Compound	Symmetry	System	Theory	Remark	Result
SiC	P63mc	interstitial H at the stacking fault (4,1) on (0001), 4H polytype, Zhdanov numbers counted towards the Si face, charge +1	r²SCAN (VASP)	-	net Bader charge of H on the most stable site near the fault center -0.1 e; shortest H–C distance at the lowest-energy site near the fault centre 1.114 Å
single H atom inserted into amorphous Ru37Ta37N26	-	in one cell, at the most stable site, with nearby atoms Ru 1.68, Ta 2.01, Ta 2.10 Å away	r2SCAN	a learned potential made the glass	q_Bader(H) -0.40 e; approximate partial volume of H 1.4 Å3; Δr_max over all host atoms (found for Ta) 0.10 Å